Simulation summary

Q: What does LAK on r2SCAN geometries give for a Ga atom (neighbours O at 1.81, 1.82 and 1.84 Å; nearest metal In at 3.03 Å; 2.0 Å from the defect) at an O vacancy (charge +1; the missing O was bonded to 2 In and 1 Ga; nearest metals In at 1.8 Å, Ga at 2.0 Å, Zn at 3.0 Å, In at 3.1 Å and Ga at 3.4 Å) in low-density non-crystalline InGaZnO4 (mass density 4.75 g/cm³) (remark: not checked against measurements; a learned potential made the glass; the isotropic part lacks core polarization; this form is never the stable one in HSE06)?
A: The ⁶⁹Ga isotropic hyperfine coupling constant is 724 MHz, the principal value of A(⁶⁹Ga) with the smallest magnitude is 668 MHz, the intermediate-magnitude principal value of the ⁶⁹Ga hyperfine tensor is 669 MHz and the principal value of A(⁶⁹Ga) with the largest magnitude is 835 MHz.